Q: What does DD-PBE0 on r2SCAN geometries give for a single interstitial Ni atom in a-Al3O3N (mean over cells' lowest sites) (remark: not checked against measurements; a learned potential made the glass)?
A: The transition level ε(+2/+3) measured from the VBM is 1.20 eV, the transition level ε(+1/+2) measured from the VBM is 2.81 eV, the transition level ε(0/+1) measured from the VBM is 4.12 eV and the transition level ε(-1/0) measured from the VBM is 4.89 eV.

Q: What does r2SCAN ΔSCF on HSE06 geometries give for an N atom (bonded to 4 Si at 1.82 to 2.02 Å; 4.6 Å from the defect's centre; 5.5 Å into the amorphous Si3N4 from the interface at the N face (000-1) of GaN) at an N vacancy (charge +3; 5.1 Å into the amorphous Si3N4 from the interface at the Ga face (0001) of GaN) in a stack of Si3N4 on the polar faces of GaN (remark: atoms' shifts narrowly missed their lab check; one small model of the interface; includes a wider rearrangement of the stack; a lower structure may be missing; includes this model's interface dipole)?
A: The N 1s CLS vs. the mean BE in the defect-free GaN interior is 2.08 eV.

Q: What does rev-vdW-DF2 give for the band of the rock of CH2 bonded to C and three Mo (one mode per cell) at the reacting site before the step Et* → CH2=CH2* + H* (earlier: Et is adsorbed alone) on bare (110)-oriented Mo (1.1 nm² cell) (remark: such values missed their lab check in r2SCAN+rVV10)?
A: The harmonic vibrational frequency is 628 1/cm.

Q: What does ωB97M-V//ωB97X-D3(BJ) give for gaseous Sc(NHMe)3 (name: tris(methylamido)scandium)?
A: The ΔE for cation relaxation from the neutral equilibrium structure is -0.56 eV.

Q: What does DFT-r2SCAN give for mode I cleavage on (01-12) in Y (space group P6_3/mmc) (cut between atomic planes 1.42 Å apart) (remark: a lower, probably false magnetic state was set aside)?
A: The rigid decohesion energy at an opening of 1.05 Å is 0.696 J/m2, the rigid decohesion energy at an opening of 1.4 Å is 1.001 J/m2, the rigid decohesion energy at an opening of 1.9 Å is 1.385 J/m2, the rigid decohesion energy at an opening of 2.6 Å is 1.779 J/m2, the rigid decohesion energy at an opening of 3.6 Å is 2.089 J/m2 and the ideal work of separation (rigid, fully separated) is 2.276 J/m2.

Task: estimate the DFT-HSE06 result for the Sc_Hf-H_i associate in HfO2 (space group Pca2_1) (charge -1, spin 1/2, about C1 symmetry, nucleus: Hf with 7 O at 2.05 to 2.22 Å, 4.68 Å from the atom with the most spin) (remark: hardly checked against measurements for such a metal; this charge is never the stable one; the electron may be partly the host's own; the orbital term is left out, and may be large; the isotropic part lacks core polarization).
Answer: ¹⁷⁷Hf A-tensor eigenvalue of smallest magnitude 30.5 MHz, hafnium-177 hyperfine interaction tensor eigenvalue with the middle absolute value 32.0 MHz and principal component of A(¹⁷⁷Hf) with the largest absolute value 33.9 MHz

Task: estimate the harmonic transition-state theory on RPBE//rev-vdW-DF2 result for the reaction TiCpCl3* → Ti(cyclo[CCHCHCHCH])Cl3* + H* on Si-terminated C54-TiSi2(111) precovered with 5.1 I per nm² (1.36 nm² cell) (remark: the barrier may be too high, as the path starts above the reactants' lowest state; the surface itself rearranges; the layer rearranges into a higher form than its reference, and a lower one may exist; may be too fast, as any rise to the separated fragments isn't counted).
Answer: log10 of the unblocked reaction probability per gas-surface encounter at 300 °C (no blocking by the layer) -31.9

Q: What does rev-vdW-DF2 on r2SCAN+rVV10 geometries give for the reaction Zn-O + HCl → Zn-Cl + H-O of one molecule with one Zn-O bond in amorphous-phase InGaZnO4 (lowest found in a search over such bonds) (remark: the same calculation in r2SCAN+rVV10 missed its lab check on reaction energies; a learned potential made the glass; the search is unsure in glasses with a metal; the attacked bond doesn't fully break)?
A: The product-state energy with the free molecule plus empty glass as the zero of energy (negative = more stable) is -0.83 eV.

Task: estimate the DD-PBE0 on HSE06 geometries result for the P_Si-H_i associate in hafnon (HfSiO4) (charge -1, spin 1/2, about C1 symmetry, nucleus: O with 1 P at 1.73 Å and 2 Hf at 2.09 to 2.12 Å, 1.73 Å from the atom with the most spin) (remark: this charge is never the stable one; the sign means little, as η is near 1).
Answer: electric quadrupole interaction constant eQV_zz/h of O-17 -3.68 MHz

Q: What does DFT-r2SCAN give for the V_Si-H_i associate in 4H-SiC (on the hexagonal site of Si, net spin 2 μB at charge -1 and 1 μB at charge -2, in a metastable form at charge -2) (remark: the spin is unsure; this method missed its lab check)?
A: The transition level ε(-2/-1) measured from the VBM is 1.95 eV and the transition level ε(-2/-1) measured down from the CBM is 0.66 eV.

Q: What does RPBE//r2SCAN+rVV10 give for the reaction HF(g) → HF(surface, split or whole) on initially bare rutile SnO2(110), after adsorbing 2.3 HF per nm² (1.29 nm² cell) (remark: not checked against measurements; sensitive to the slab's thickness)?
A: The ΔEr averaged over coverage from 0 to this value is -1.48 eV and the average reaction energy from 1.6 per nm² to this coverage is -1.43 eV.

Task: estimate the RPBE on r2SCAN geometries result for Pd on Nb's site in NbB2 (space group P6/mmm) (remark: not checked against measurements).
Answer: solution energy of Pd relative to bulk Pd and bulk Nb 2.86 eV

Task: estimate the r2SCAN ΔSCF on r2SCAN+rVV10 geometries result for a surface Co atom (bonded to 9 Co, and to C and O of the adsorbate; level with the adsorbate-free surface's top heavy atom; one of 3 alike) beside intact adsorbed tricarbonyl(1,3-cyclohexadiene)ruthenium on bare Co(0001) (coverage 1.19 per nm²) (remark: its lab check passed, but had no case like this; its calibration, in a metal, may not carry over; about the mean of a spin-split line).
Answer: EB(Co 2p3/2) (EF = 0, calibrated to one experimental line) 778.37 eV

Q: What does RPBE on r2SCAN geometries give for vacancy-mediated Pd diffusion in Ni2Al3 (space group P-3m1) (on Al's site, paired with a vacancy of Al) (remark: the same calculation in r2SCAN missed its lab check)?
A: The extrinsic diffusion activation energy (fixed vacancy concentration) is 0.79 eV.

Q: What does HSE06 on r2SCAN+rVV10 geometries give for non-polar orthorhombic (Pbcn) Hf0.5Zr0.5O2 with Sc on 9.38% of the cation sites and V on 9.38% of the cation sites (stress-free, one quasi-random Hf13Zr13Sc3V3O64 cell) (remark: not checked against measurements)?
A: The calculated bandgap (counting any defect levels) is 3.64 eV.

Q: What does PBE0-D3(BJ)/SMD//B3LYP-D4 give for the aqueous cleavage of the Si-Si bond of Si(OH)3-Si(OH)3 (a cluster model of silicon) by water (3 further explicit waters, in pure water, associative path) (remark: this method missed its lab check; the change with temperature is unreliable)?
A: The log10(k_Eyring/s⁻¹) per bond at 80 °C in pure water is -4.8 and the log10(k_Eyring/s⁻¹) per bond at 160 °C in pure water is -3.5.